hexagonal La2O3, lanthanum monovacancy adjacent to a nitrogen substitutional on oxygen, charge +1, spin 1/2, on the O site with 4 La at a mean 2.39 Å, about C1 symmetry, nucleus: La with 7 O at 2.30 to 2.78 Å, 3.73 Å from the atom with the most spin by HSE06 (remark: the isotropic part lacks core polarization) -> isotropic part of the ¹³⁹La hyperfine tensor 19.0 MHz, ¹³⁹La dipolar hyperfine term A_dip (A∥ = A_iso + 2A_dip) 2.44 MHz